Carbon at an interstitial site in zinc-blende SiGe (an ordered alloy, charge -1, spin 1/2, about Cs symmetry, nucleus: Ge with 1 C at 1.88 Å and 2 Si at 2.32 Å, with the most spin) was studied in HSE06 (remark: the isotropic part lacks core polarization), where its principal ⁷³Ge hyperfine value (smallest in size) equals -29.0 MHz, its principal ⁷³Ge hyperfine value (middle in size) equals -29.4 MHz and its principal ⁷³Ge hyperfine value (largest in size) equals -94.2 MHz. The germanium–vacancy pair in diamond cubic elemental silicon [Fd-3m] (charge -1, spin 3/2, about C3v symmetry, nucleus: Ge with 3 Si at 2.44 Å, part of the defect, 3.43 Å from the atom with the most spin) was studied in HSE06 (remark: the ground state is unsure; the isotropic part lacks core polarization), where its principal ⁷³Ge hyperfine value (smallest in size) equals -91.5 MHz, its principal ⁷³Ge hyperfine value (middle in size) equals -91.5 MHz and its principal ⁷³Ge hyperfine value (largest in size) equals -103 MHz. Within HSE06, a defect pair of a nitrogen-site vacancy and germanium substituting for silicon in β-trisilicon tetranitride [P6<sub>3</sub>/m] (charge -2, spin 1/2, on the N site with 3 Si at a mean 1.74 Å, about Cs symmetry, nucleus: Ge with 3 N at 2.01 to 2.15 Å and 2 Si at 2.43 Å, part of the defect and with the most spin) (remark: the isotropic part lacks core polarization) is found to have a principal ⁷³Ge hyperfine value (smallest in size) of -516 MHz, a principal ⁷³Ge hyperfine value (middle in size) of -517 MHz and a principal ⁷³Ge hyperfine value (largest in size) of -548 MHz. Within HSE06, a single vacancy in germanium-I (at the measured lattice, charge -3, spin 1/2, about C1 symmetry, nucleus: Ge with 4 Ge at 2.46 to 2.52 Å, 5.63 Å from the atom with the most spin) (remark: probably depends on the cell's size; sensitive to the k-mesh; the isotropic part lacks core polarization) is found to have a principal ⁷³Ge hyperfine value (smallest in size) of -6.02 MHz, a principal ⁷³Ge hyperfine value (middle in size) of -6.09 MHz and a principal ⁷³Ge hyperfine value (largest in size) of -9.01 MHz.